Compound; Space group; System; Method; Remark; Result
Si-Si bond oxidation by H2O2 in water (silicon cluster model SiH2(SiH3)-SiH3); -; 2 extra explicit H2O, [etchant] = 1 M, multistep oxidation pathway; r2SCAN-D4/SMD//B3LYP-D4; this method missed its lab check; "Gibbs energy barrier at 25 °C (largest rise from the reactants or any minimum reached first) 117.3 kJ/mol; log10 of the Eyring rate per bond in s⁻¹ (25 °C, 1 mol/L of etchant) -7.8"
substitutional Cl–V_Rh pair diffusion along the Σ3 (112)[1-10] symmetric tilt grain boundary in CsCl-type RhAl; -; -; r2SCAN meta-GGA; "not checked against measurements; a path might leave an antisite behind"; "migration barrier (along [11-1]) 4.56 eV; migration barrier in the easiest direction minus the bulk's 0.51 eV; migration barrier in the easiest direction minus the bulk's, plus the segregation energy -1.15 eV"
Ni2Al3; P-3m1; free-standing 1 nm thick (11-20) film, 5 atomic layers; RPBE on rescaled r2SCAN geometries; this method missed its lab check on elements' work functions; work function 4.60 eV
amorphous HfO2 after 0.8 per nm² O-to-2 Br replacements on the bare surface; -; recoil ejection of Br from the surface, Br atom 0.40 Å below the topmost atom, with 2 Br-Hf bonds to the surface, 6.696 eV recoil along the outward surface normal, 1.19 nm² cell, 0 K, single trajectory; r2SCAN molecular dynamics; "the fragment may still share charge with the slab where its flight was stopped; a learned potential made the glass"; "gain in potential energy (at 116.64 fs) 4.37 eV; gain in potential energy (at 140.64 fs) 4.64 eV"